First-principles data

r2SCAN+rVV10 predicts that tetragonal (P42/nmc) Hf0.5Zr0.5O2 with Ti on 37.5% of the cation sites (stress-free, one quasi-random Ti12Hf10Zr10O64 cell) (remark: this method missed its lab check; the tetragonal cell is distorted, and is tetragonal only on average) has a mean static dielectric constant at fixed strain of 45.6, a lowest principal static κ at fixed strain of 20.9, an intermediate principal static dielectric constant (strain-clamped) of 46.6 and a maximum principal value of the clamped static dielectric tensor (constant strain) of 69.1. r2SCAN+rVV10 gives one cobalt atom on an unsupported 1H-phase MoSe₂ monolayer with one selenium vacancy on the upper side (remark: not checked against measurements) an energy barrier for penetration through the sheet from above, measured from the landing site of 2.54 eV and a ΔE‡ for upward passage through the sheet, relative to the landing site on the lower face of 0.99 eV. rev-vdW-DF2 predicts that the cyclo-CH₂CHCHCHCH₂CHCHCH adsorption structure on Rh(111) has a net Bader charge of the adsorbate of -0.21 e, a change in work function due to adsorption of one adsorbate per 1.01 nm² of -1.19 eV and a highest harmonic vibrational frequency of the adsorbate of 2969 1/cm. r2SCAN with HSE06 band edges gives Mo at the Y position (Mo_Y) in cubic yttrium sesquioxide in Ia3̄ (substitutional site 8a, coordination number 6 with O ligands, mean bond length at the site 2.28 Å) (remark: such peaks were too low in GaN) an emission peak energy for radiative electron capture in charge state +2 of 1.93 eV. transition-state theory on HSE06-D3(BJ)//r2SCAN+rVV10 gives the reaction Ge2H6(g) + H* → GeH3* + GeH4(g) (exchange with a surface group; the two bonds swap partners) at a surface Si atom on hydrogen-covered silicon (001)-2×1 surface with its in-plane lattice parameter changed by −3.0% (cell cross-section 2.22 nm² parallel to the surface) (remark: not checked against measurements; a lower path may exist) a log10 of the surface reaction rate constant in s⁻¹, starting from the adsorbed state, at 800 °C of 1.0 and a log10 of the surface reaction rate constant in s⁻¹, starting from the adsorbed state, at 1000 °C of 2.9. optB88-vdW//r2SCAN+rVV10 predicts that the reaction BuSH → SH* + C4H9* (BuSH = butanethiol) on Co(0001)-(1×1)-H with H in fcc sites (cell footprint 0.84 nm²) (remark: r2SCAN+rVV10 missed its lab check on barriers) has an activation barrier relative to the adsorbed state of 1.97 eV and a ΔE‡ relative to the separated reactants of 1.29 eV. TASK gives Sn substituting for Zn, with H added, near the a-Al₂O₃/a-InGaZn₄O₇ interface (2.3 Å deep in a-InGaZn₄O₇, measured from interface 1) (remark: one site in one model; the glass itself may hold the carrier; the same calculation in HSE06 missed its lab check) a thermodynamic transition level ε(+3/+1) relative to the valence band maximum of amorphous InGaZn₄O₇ of 2.04 eV. ωB97M-V//ωB97X-D3(BJ) gives the dissociation of rearranged BOCl₂⁺ into BOCl⁺ and Cl in the gas phase (remark: not checked against measurements) an energy change on dissociation at 0 K of 2.92 eV. DFT (PBEsol) gives the band of the symmetric Mo-F stretch of F bonded to Mo (mixed with the bend of OH bonded to two Al; one mode per cell) at the reacting site after the step O-MoF5* + H2O → O-MoF4(OH)* + HF (earlier: MoF6 binds at O-H and loses F as HF) on OH-terminated α-Al₂O₃(0001) with 15.3 bridging OH nm⁻² (cell covering 1.4 square nanometres) (remark: not checked against measurements; the product may have lower forms; less sure, as it couples to atoms that were held; rough, from few k-points) an in-plane IR intensity per cell (x + y) of 130 km/mol. RPBE//rev-vdW-DF2 gives CH₃NH* → CH₂NH* + H* on Mo(321) (remark: not checked against measurements) a ΔE of reaction with adsorbates at infinite separation of 0.03 eV. r2SCAN+rVV10 gives Hf₀.₅Zr₀.₅O₂ + 6.25 at.% Lu (cation basis), orthorhombic Pbca, antipolar, with 1.56% of O sites empty to balance the dopant charge (zero stress, one Hf₁₅Zr₁₅Lu₂O₆₃ special quasirandom structure (SQS)) a mean net Bader charge of Lu of 2.20 e, a mean net Bader charge of Hf of 2.73 e, a mean net Bader charge of Zr of 2.69 e and a mean net Bader charge of O of -1.36 e. DFT (LDA) gives GaN (wurtzite), Mg content 33.3% and Nb content 16.7% of cation sites (zero stress, one Ga₂₄Mg₁₆Nb₈N₄₈ special quasirandom structure (SQS)) (remark: not checked against measurements) an ε⊥^S (static, E ⊥ c) of 11.56 and an ε33^S (static) of 14.23. ωB97M-V//ωB97X-D3(BJ) gives gaseous Co2(CO)8 (name: dicobalt octacarbonyl) (remark: not checked against measurements; far from the other functionals; the double hybrid and the other functionals disagree; spin-contaminated) an AIE (cation rearranges) of 6.94 eV. ωB97M-V//ωB97X-D3(BJ) gives the gas-phase dissociation SiMe(NC4H8)⁺ → SiMe + NC4H8⁺ (rearranged) (ligand: pyrrolidino) (remark: not checked against measurements) an energy change on dissociation at 0 K of 1.74 eV. DFT (r2SCAN) predicts that As on Ge's site in rutile GeO2 in P42/mnm (charge -1) has a mean Bader charge per atom for 6 O atoms lying 2.0 Å from the defect center of -1.26 e, a mean Bader charge per atom for 2 Ge atoms lying 2.9 Å from the defect center of 2.59 e, a mean Bader charge per atom for 4 O atoms lying 3.3 Å from the defect center of -1.29 e and a mean Bader charge per atom for 3 Ge atoms lying 3.4 Å from the defect center of 2.58 e. DD-PBE0 predicts that a single O₂ molecule in an interstitial position in amorphous 1:5 Ga-Zn oxide (at a site next to a void, relaxing in charge state 0 to triplet O₂ with one O not bonded to any metal and the other bonded to Zn at 2.46 Å, Fermi level at the CBM, relative to O₂ gas) (remark: a learned potential made the glass; not checked against measurements, and a related check on crystals missed; without dispersion; one site in one model) has a formation energy in charge state 0 of 0.72 eV. transition-state theory on rev-vdW-DF2//r2SCAN+rVV10 predicts that the reaction MoF6 → MoF5* + F* at a full inhibitor layer of (dimethylamino)trimethylsilane (bound by SiMe3(NMe2) + H* → SiC3H9* + C2H7N; 2.8 per nm²), less one molecule per cell, on amorphous SiO₂ with 4.1 OH/nm² (at a gas pressure of 10 Pa, in a 1.45 nm² simulation cell) (remark: not checked against measurements; an unconfirmed saddle; one patch of a glass that a learned potential made; the product can fall back, so it assumes a further step that takes 1 s; the slab has a lower form; with estimated vibrations) has a log10 of the net rate per site in s⁻¹ at 250 °C, ignoring competing reactions of -8.9, a log10 of the net rate per site in s⁻¹ at 400 °C, ignoring competing reactions of -9.9 and a log10 of the net rate per site in s⁻¹ at 550 °C, ignoring competing reactions of -10.5. DD-PBE0 predicts that V_O defect in amorphous In-Ga-Zn oxide, In/Ga/Zn = 2/3/1 (174-atom model no. 7, EF = E_CBM, chemical potential from ½O₂) (remark: a learned potential made the glass; not checked against measurements) has a lowest defect formation energy over all sites, charge state +2 of 2.86 eV and a lowest defect formation energy over all sites, charge state 0 of 2.59 eV. DFT (r2SCAN) predicts that La at the Sc position (La_Sc) in cubic scandium sesquioxide in Ia3̄ (substitutional site 8a, coordination number 6 with O ligands, mean bond length at the site 2.12 Å) has an unpaired-spin count for q = +1 of 1 and an unpaired-spin count for q = 0 of 0.0. ωB97M-V without VV10//ωB97X-D3(BJ) predicts that gaseous PdH(acac) (name: (acetylacetonato)hydridopalladium) has a magnitude of the dipole moment of 1.97 D. HSE06 on r2SCAN geometries gives an In atom (neighbours O at 2.10, 2.13, 2.13, 2.20, 2.26 and 2.34 Å; nearest metal Zn at 3.07 Å; 4.94 Å from the defect) at an O vacancy (charge +1; the missing O was bonded to 1 In and 2 Zn; nearest metals Zn at 1.8 Å, In at 1.8 Å, Zn at 1.9 Å, Ga at 3.5 Å and Ga at 3.7 Å) in amorphous In-Ga-Zn oxide (In:Ga:Zn = 1:2:1) (remark: not checked against measurements; a learned potential made the glass; this method's Ga and In couplings were 30 to 70% too small in two measured radicals; the isotropic part lacks core polarization; this form is never the stable one in HSE06) an a_iso(¹¹⁵In) of 51.1 MHz, an A_min(¹¹⁵In) (hyperfine principal value of smallest magnitude) of 49.8 MHz, a principal hyperfine parameter Aii of ¹¹⁵In (second largest in magnitude) of 49.9 MHz and a strongest principal hyperfine coupling to the indium-115 nucleus of 53.6 MHz. DFT (r2SCAN) gives a freestanding 1.11 nm (0001) film of hexagonal MoP (molybdenum monophosphide) in P6̄m2 (ordered array of 5.5 hydrogen adatoms per nm² on the upper face of 7 atomic layers ending in molybdenum on both sides) (remark: not checked against measurements) a surface binding energy per adsorbed H atom with respect to ½ H₂ (negative if favourable, not ZPE-corrected) of -0.88 eV. DFT (r2SCAN) gives an O atom (bonded to 4 In; 2.77 Å from the defect) at interstitial H (charge +1; as a hydroxyl; nearest metals Ga at 2.4 Å, In at 2.6 Å, In at 2.9 Å, In at 2.9 Å and In at 3.1 Å) in a-InGaZnO (In:Ga:Zn = 3:2:1) (remark: such values missed their lab check; a learned potential made the glass; includes a lasting rearrangement of the glass) an electric quadrupole coupling constant C_Q of the O-17 nucleus of -2.21 MHz and a quadrupolar asymmetry of 0.85. HSE06 (relaxed in HSE06) gives O_i in a-In-Ga-Zn-O (In:Ga:Zn = 1:4:1) (at a site where it rests at charge 0 as a peroxide ion, with O bonded to Ga at 2.03 Å, Ga at 2.10 Å, and O bonded to Zn at 2.03 Å, In at 2.17 Å, In at 2.25 Å, Fermi level at the conduction band minimum, against ½O2) (remark: a learned potential made the glass; not checked against measurements, and a related check on crystals missed; one site in one model) a formation energy in charge state -1 of -0.24 eV and a formation energy in charge state -2 of -2.11 eV.